DFT results

[HSE06 on r2SCAN geometries] low-density amorphous InGaZnO4 (4.75 g/cm³), In atom (neighbours O at 2.05, 2.11, 2.19, 2.23 and 2.34 Å; H at 2.13 Å; nearest metal Zn at 3.01 Å; 2.13 Å from the defect) at an O vacancy holding one H (charge 0; as H on metal; the missing O was bonded to 2 In and 1 Zn; nearest metals In at 2.1 Å, Zn at 2.2 Å, In at 2.4 Å, Ga at 3.1 Å and Ga at 3.8 Å) (remark: a learned potential made the glass; it may ionize in a larger cell; this form is never the stable one in HSE06): s-orbital spin population in the atom's PAW sphere = 0.006 electrons, atomic p spin population (PAW sphere) = 0.006 electrons, d-orbital spin population in the atom's PAW sphere = 0.002 electrons